Calculated properties

Q: What does dielectric-dependent range-separated hybrid r2SCAN give for Ag on Sn's site in free-standing monolayer SnO (remark: the defect holds the carrier little better than the perfect sheet does; such values missed their lab check)?
A: The transition level ε(+1/0) measured from the VBM is 0.93 eV, the transition level ε(+1/0) measured down from the CBM is 4.69 eV, the absolute (+1/0) transition level (vacuum level = 0) is -6.12 eV, the transition level ε(−1/−2) measured from the VBM is 4.99 eV, the transition level ε(−1/−2) measured down from the CBM is 0.63 eV and the absolute (-1/-2) transition level (vacuum level = 0) is -2.06 eV.

Task: estimate the dielectric-dependent range-separated hybrid r2SCAN result for Cl on S's site beside Cl on S's site in the same plane in free-standing monolayer 2H-WS2 (remark: such values missed their lab check).
Answer: transition level ε(0/−1) measured from the VBM 2.51 eV, transition level ε(0/−1) measured down from the CBM 0.41 eV and absolute (0/-1) transition level (vacuum level = 0) -3.92 eV

Task: estimate the DD-r2SCAN result for a Pt_Ga center in beta-Ga2O3 (C2/m, monoclinic) (minimum-energy configuration at every charge state) (remark: not checked against measurements).
Answer: transition level ε(+1/0) measured from the VBM 4.16 eV, pressure coefficient of the energy separation from the VBM up to the (+1/0) level 21 meV/GPa and pressure derivative of the (+1/0) level depth below the conduction-band minimum 24 meV/GPa

Q: What does HSE06 give for a Mg_i center in CuAu-I GaAlAs2 (chemically ordered alloy) (remark: a lower state may be missing; the guest may have taken a host atom's site; this method missed its lab check)?
A: The transition level ε(+2/0) measured from the VBM is 1.19 eV and the transition level ε(+2/0) measured down from the CBM is 0.66 eV.

Q: What does DD-RSH-CAM give for interstitial Mn in beta-Si3N4 (P63/m) (remark: a lower state may be missing; less sure for a partly filled d or f shell; the carriers may be the host's own; a charge may not be stable; this method missed its lab check)?
A: The transition level ε(−2/−3) measured from the VBM is 6.03 eV and the transition level ε(−2/−3) measured down from the CBM is 0.85 eV.

Task: estimate the DD-r2SCAN result for a Ge_i center in zinc-blende SiGe (atomically ordered alloy, net magnetization 0 μB/cell (q = +2), 1 μB/cell (q = +1)) (remark: one charge is never the lowest (negative U)).
Answer: transition level ε(+2/+1) measured from the VBM 0.73 eV and transition level ε(+2/+1) measured down from the CBM 0.36 eV

Task: estimate the G0W0 from r2SCAN + r2SCAN relaxation energies result for a Bi_Si center in sinoite (Si2ON2) (remark: spin-orbit coupling matters here, and is left out; an unsure finite-size correction; the host's gap may be too narrow; not converged with the cell's size; not checked against measurements).
Answer: transition level ε(−1/−4) measured from the VBM 6.33 eV

Q: What does DD-r2SCAN give for a B_Si center in 4H-SiC (P63mc, hexagonal) (minimum-energy configuration at every charge state) (remark: not checked against measurements)?
A: The transition level ε(0/−1) measured from the VBM is 0.53 eV, the pressure coefficient of the energy separation from the VBM up to the (0/-1) level is -13 meV/GPa and the pressure derivative of the (0/-1) level depth below the conduction-band minimum is 16 meV/GPa.
In the lab, SiC (4H, P63mc) shows a defect level above the valence band of 300 meV (for B, acceptor, shallowest site).

Q: What does DD-RSH-CAM give for a P_O center in polar orthorhombic HfO2 (Pca21, orthorhombic) (substitutional site 4a, first coordination shell 3 × Hf and 1 × O, average site-to-neighbour distance 2.21 Å) (remark: this method missed its lab check)?
A: The transition level ε(+3/+1) measured from the VBM is 3.56 eV, the transition level ε(+3/+1) measured down from the CBM is 3.55 eV, the transition level ε(+1/−1) measured from the VBM is 3.99 eV and the transition level ε(+1/−1) measured down from the CBM is 3.11 eV.

Q: What does r2SCAN with HSE06 band edges give for an As_Al center in ScAl7N8 (Cm, monoclinic) (ordered compound, not a random alloy, Wyckoff site 2a, 4 × N at d_avg = 1.91 Å) (remark: a charge may not be stable; an unsure finite-size correction; the host's gap may be too narrow)?
A: The transition level ε(−2/−3) measured from the VBM is 5.24 eV, the transition level ε(−2/−3) measured down from the CBM is 0.10 eV, the transition level ε(−3/−4) measured from the VBM is 5.26 eV and the transition level ε(−3/−4) measured down from the CBM is 0.08 eV.

Q: What does HSE06 give for Se on O's site in cubic Y2O3 (Ia-3) (remark: an unsure finite-size correction; the carriers may be the host's own; a charge may not be stable; the host's gap may be too narrow)?
A: The transition level ε(+6/+4) measured from the VBM is 0.71 eV and the transition level ε(+6/+4) measured down from the CBM is 4.94 eV.

Q: What does G0W0 from r2SCAN + r2SCAN relaxation energies give for a Ge_Al center in α-Al2O3 (R-3c, rhombohedral) (remark: a charge may not be stable; an unsure finite-size correction; the host's gap may be too narrow; not converged with the cell's size; not checked against measurements)?
A: The transition level ε(−2/−3) measured from the VBM is 8.70 eV.